Task: estimate the harmonic transition-state theory on r2SCAN+rVV10//rev-vdW-DF2 result for the reaction Ni(CH2CHCH2)(Cp)* → Ni(cyclo[CCHCHCHCH])(CH2CHCH2)* + H* on Ni-terminated δ-Ni2Si(100) (axes b < a < c) precovered with 2.9 N(CH3)2 per nm² (1.05 nm² cell) (remark: the same calculation in rev-vdW-DF2 missed its lab check on clean surfaces' barriers; the layer rearranges into a higher form than its reference, and a lower one may exist; may be too fast, as any rise to the separated fragments isn't counted).
Answer: decadic logarithm of the reactive sticking coefficient at 300 °C in the absence of blocking by the layer 0.0

Q: What does HISS + one-dimensional multiphonon theory with HSE06 coupling give for a C_O center in hafnium oxide (HfO₂) (Pca2₁, #29) (on the O site with 4 Hf neighbours at a mean 2.18 Å, net spin 0 μB at charge +4 and 1 μB at charge +3, in a metastable form at charge +3) (remark: it has rearranged away from the named sites; from an extrapolated curve; near or past the s-wave limit, so it only shows fast capture; such values missed their lab check badly, and real capture can be far faster)?
A: The direct MPE electron capture cross section at 300 K (initial charge +4) is 1.1e-13 cm².

Q: What does r2SCAN molecular dynamics give for one impact of a neutral 25 eV Ne atom on free monolayer of h-BN (incident along the normal, aimed at a point 0.1 Å from the highest B atom, on a line that passes 0.10 Å from B at the top and 1.38 Å from N at the top, slab at 0 K) (remark: one trajectory, not a mean)?
A: The max. Ne depth relative to the highest host atom (positive below, negative above) is -0.73 Å, the smallest projectile–B internuclear distance during the collision is 1.05 Å, the smallest projectile–N internuclear distance during the collision is 1.71 Å, the energy of the most energetic B recoil in the target is 8.71 eV and the energy of the most energetic N recoil in the target is 3.18 eV.

Q: What does r2SCAN+rVV10 give for the etch step (*O)SiF3 + CF4(g) → *OCF3 + SiF4(g) (CF4 breaking the last Si-O back bond; once the site has reacted with 1 HF) on α-quartz SiO2(0001) with 9.7 F per nm² (1.44 nm² cell) (remark: one edge is a state of the slab's back)?
A: The HOMO level of the slab before the etch step (E_vac = 0) is -9.24 eV, the E_LUMO (slab, before reaction, vs. vacuum) is -2.67 eV and the slab HOMO energy vs. vacuum after reaction, with any gas-phase product removed is -9.16 eV.

Q: What does HSE06-D3(BJ)//r2SCAN+rVV10 with a ωB97M-V cluster correction give for the etch step (*Si)3Si(CH3) + HF(g) + HF(g) → (*Si)3SiF + CH4(g) + HF(g) (HF replacing CH3, with a second HF as the proton's relay) on Si(111), with one CH3 on each top Si atom (1.15 nm² cell) (remark: not checked against measurements)?
A: The E(slab with both reactants co-adsorbed) − E(slab) − ΣE(isolated molecules) is -0.44 eV, the ΣE(isolated products) − ΣE(isolated reactants) is -1.37 eV, the energy of the adsorbed products relative to the separated reactants is -1.79 eV and the energy cost of releasing both volatile products from the surface into the gas phase is 0.42 eV.

Q: What does rev-vdW-DF2 give for the reaction Ru(Me-amd)2(CO)2* → Ru(Me-amd)(CO)2* + Me-amd* on Ru(0001) precovered with 13.2 Al per nm² (1.59 nm² cell, Me-amd: N,N'-dimethylacetamidinate) (remark: the surface itself rearranges; the search may have missed a lower arrangement of the layer; DFT didn't follow the whole path)?
A: The TS Ru···N distance (bond cleavage) is 2.82 Å, the ν‡ (magnitude of the imaginary frequency, fixed slab) is 44 cm^-1 and the q_Bader(ads) at the TS is -2.55 e.

Task: estimate the DFT-r2SCAN result for an In atom (bonded to 6 O; 3.72 Å from the defect) at an O vacancy (charge +2; the missing O was bonded to 3 In and 1 Ga; nearest metals In at 2.4 Å, Ga at 2.5 Å, In at 2.5 Å, In at 2.6 Å and Ga at 3.3 Å) in In-Ga-O in the amorphous phase (In:Ga at. ratio 2:1) (remark: such values missed their lab check, which had only other elements; a learned potential made the glass; includes a lasting rearrangement of the glass).
Answer: ¹¹⁵In quadrupolar coupling constant C_Q 267 MHz and quadrupolar asymmetry 0.28

Task: estimate the HSE06 on r2SCAN geometries result for Ag migration by the interstitial mechanism in MoC (P-6m2) (remark: not checked against measurements; a hybrid on so coarse a k-mesh is unreliable in a metal).
Answer: barrier to migration parallel to the (001) plane 2.04 eV

Task: estimate the ωB97M-V/SMD//B3LYP-D4 result for the Br₂-induced oxidation in water of the Si–Ge linkage in a SiH₂(GeH₃)–GeH₃ cluster representing SiGe (3 further explicit waters, etchant at 1 mol/L, one-step oxidation) (remark: this method missed its lab check).
Answer: electronic energy of the entrance-channel complex relative to the separated-reactant asymptote -7.0 kJ mol⁻¹, electronic energy of the transition state relative to the separated reactants (Si-O forms, Ge-Br forms, Si-Ge breaks, Br-Br breaks and H transfer) 53.5 kJ/mol and electronic energy change from the isolated reactants to the product complex -313.1 kJ mol⁻¹

Task: estimate the DFT-r2SCAN result for an In atom (neighbours O at 2.13, 2.20, 2.23, 2.23, 2.28 and 2.39 Å; nearest metal Zn at 2.87 Å; 2.4 Å from the defect) at an O vacancy (charge +2; the missing O was bonded to 4 In; nearest metals In at 1.8 Å, In at 2.4 Å, In at 2.9 Å, In at 3.0 Å and Zn at 3.2 Å) in amorphous In-Zn oxide (In:Zn = 5:1) (remark: not checked against measurements; a learned potential made the glass; without the cell's charged background, about 0.2 eV higher per unit of positive charge; with the core hole its sign may differ).
Answer: initial-state In 1s core-level binding energy shift relative to the In average in the defect-free film 0.40 eV and In 1s BE shift (initial state only, same atom, defective minus pristine) 0.39 eV

Task: estimate the DFT-r2SCAN result for an O atom (bonded to 1 In, 1 Ga and 1 Zn; to 2 In, 1 Ga and 1 Zn without the defect; 2.52 Å from the defect) at an O vacancy with one H 2.9 Å away (charge -1; as H on metal; the missing O was bonded to 2 In, 1 Ga and 1 Zn; the metals nearest to the vacant site are Ga at 1.6 Å, In at 1.9 Å, Zn at 2.3 Å, In at 2.3 Å and Zn at 3.0 Å) in non-crystalline In–Ga–Zn oxide with [In]:[Ga]:[Zn] = 2:1:1 (remark: such values missed their lab check; a learned potential made the glass; it may ionize in a larger cell; metals trap two of the electrons, and in HSE06 such forms are almost never as stable as charge +1).
Answer: nuclear quadrupole coupling constant C_Q of ¹⁷O 5.79 MHz and quadrupolar asymmetry 0.46

Q: What does B3LYP-D4/C-PCM give for the Si(CH₂SiH₃)(OH)₂-NHSiH₃ cluster model of SiCN at the second transition state of Si–N cleavage by H₃PO₄(aq) with H₃O⁺(aq) (3 further explicit waters, etchant at 1 mol/L, its parts already together, associative path; at this point: Si-N breaks)?
A: The silicon–nitrogen separation along the bond to the leaving group is 2.619 Å and the modulus of the imaginary frequency ω_i is 94 cm^-1.